We ran PBEsol on an aluminium niobate(0 1 0) slab (space group Pbcn) (16.9 Å slab) and found that its electron affinity is 4.15 eV.

When a (100)-oriented film of RbC2N3 (~9 Å thick) is calculated with PBE0@PBE, the electron affinity is 1.00 eV.

We ran PBE on a chlorine-on-nitrogen substitution (site 2 of 2) in delta-molybdenum mononitride (space group P6_3mc) (1 out of 16) and found that its lattice parameter a is 5.790 Å, its unit-cell parameter c is 5.744 Å, its mean dopant-site bond length (CN = 6) is 2.412 Å and its relative change in mean atomic volume is 2.974 %.

When a Ta2VC3(0 0 1) slab (space group Immm) (18.5 Å slab) is calculated with PBEsol, the average nearest-neighbor distance is 2.134 Å, the slab thickness d between the centres of the outermost atoms is 16.86 Å and the minimum nearest-neighbour distance is 2.058 Å.

We ran WC on B2 RhIn and found that its DOS within ~0.2 eV of E_F is 0.554 states/eV per atom and its average v_F is 3.830 10⁵ m/s.

We ran r²SCAN on KTlAg6Se4 (space group Cm) and found that its mean interatomic distance between potassium and its 18 nearest neighbouring atoms is 3.847 Å and its mean interatomic distance between thallium and its 18 nearest neighbouring atoms is 3.831 Å.

When W3MoSe4Te4 (space group Cm) is calculated with rVV10 (remark: doubtful: it includes the strain energy of another functional's geometry), the E_form is -0.18 eV/atom.

We ran optB86b-vdW on an IrCoGeSi(0 0 1) slab (space group P2_1) (14.1 Å slab) (remark: doubtful: it includes the strain energy of another functional's geometry) and found that its surface energy σ is 1.71 J/m^2.